molybdenum film growth reaction Mo(CH2CHCHCH2)3(g) + 3 CH3CH2OH(g) → Mo(s) + 3 CH3CHO(g) + 6 C2H4(g)
functional: optB88-vdW//rev-vdW-DF2
remark: this method missed its lab check, putting depositions too far uphill
electronic reaction energy: 2.63 eV
reaction free energy with each gas at 1 bar (200 °C): -2.11 eV
reaction free energy with each gas at 1 bar (300 °C): -2.98 eV
reaction free energy with each gas at 1 bar (400 °C): -3.85 eV

reaction 1/2 [RuF5]2(g) + 5 Al(CH3)3(g) → Ru(s) + 5 Al(CH3)2F(g) + 5 CH3(g)
functional: r2SCAN+rVV10//rev-vdW-DF2
remark: this method missed its lab check, putting depositions too far uphill
electronic reaction energy: -2.09 eV
reaction free energy with each gas at 1 bar (200 °C): -5.72 eV
reaction free energy with each gas at 1 bar (300 °C): -6.38 eV
reaction free energy with each gas at 1 bar (400 °C): -7.04 eV